single gas-phase pair of neutral Ti and Zr atoms, lowest state found, head-on (180° c.m. scattering), c.m. energies by scalar-relativistic MP2 (remark: not checked against measurements; far from CCSD(T), as second order isn't enough) => distance of closest approach at 10 eV 1.430 angstrom, distance of closest approach at 30 eV 1.261 angstrom
single gas-phase pair of neutral K and Ba atoms, lowest state found, head-on (180° c.m. scattering), c.m. energies by scalar-relativistic ωB97M-V (remark: not checked against measurements) => distance of closest approach at 1000 eV 0.606 angstrom, distance of closest approach at 3000 eV 0.4156 angstrom
an isolated pair of neutral Mg and Te atoms, lowest electronic state found, head-on collision, by centre-of-mass energy by scalar-relativistic ωB97M-V (remark: not checked against measurements) => distance of closest approach at 1 eV 1.962 angstrom, distance of closest approach at 3 eV 1.838 angstrom, distance of closest approach at 10 eV 1.604 angstrom, distance of closest approach at 30 eV 1.319 angstrom, distance of closest approach at 100 eV 1.015 angstrom, distance of closest approach at 300 eV 0.778 angstrom
single gas-phase pair of neutral Zr and Ag atoms, lowest state found, head-on (180° c.m. scattering), c.m. energies by scalar-relativistic ωB97M-V (remark: not checked against measurements) => distance of closest approach at 1000 eV 0.686 angstrom, distance of closest approach at 3000 eV 0.4843 angstrom